| Compound | Space group | Theory | Remark | Formation enthalpy [eV per atom] |
|---|---|---|---|---|
| Ag<sub>5</sub>Ti | P4/mmm, tetragonal | PBEsol | - | 0.02 |
| CsK<sub>2</sub>P | Fm-3m, cubic | BEEF-vdW | - | -0.17 |
| Ge<sub>3</sub>MoSiW | Amm2, orthorhombic | PET-OMat-S (machine-learned potential) | - | -0.10 |
| CdPd<sub>6</sub>Pt<sub>3</sub>Tl<sub>2</sub> | C2/m, monoclinic | rVV10 | doubtful: it includes the strain energy of another functional's geometry | -0.12 |